Calculated properties

compound, space group, case, functional, remark, specific surface energy [J m⁻²]
Cd4HgS3Se2, Imm2, "(100) surface, 8.4 Å film", TM, doubtful: it includes the strain energy of another functional's geometry, 0.36
(1 0 0)-oriented LaAg2Al2 surface, I4/mmm, d_slab = 6.7 Å, SOGGA, doubtful: it includes the strain energy of another functional's geometry, 1.33
Zr2NiGe2, C2/m, "(010) surface, 7.9 Å film", r2SCAN+rVV10, -, 2.42
(1 0 0)-oriented NaCdPS4 surface, I-4, d_slab = 9.6 Å, DFT (LDA), doubtful: it includes the strain energy of another functional's geometry, 0.30